Q: What does vdW-DF-C09 give for monoclinic WYMgCaO6 [Cm]?
A: The density of states within about 0.2 eV of the Fermi level is 0.500 states/eV per atom.